With r2SCAN+rVV10, we obtain for a surface C atom (bonded to 3 Si, and to Si of the adsorbate; 0.1 Å above the adsorbate-free surface's top heavy atom) beside reacted SiMe3Cl (split into C2H6ClSi (on C and Si) and CH3 (on Si)) on clean 4H-SiC(11-20) surface (at a coverage of 0.93/nm²) (remark: other products may be lower) a shortest C-Si bond distance of 1.84 Å, a length of the longest carbon–silicon bond of 1.95 Å and a C(surface)-Si(adsorbate) bond distance of 1.86 Å.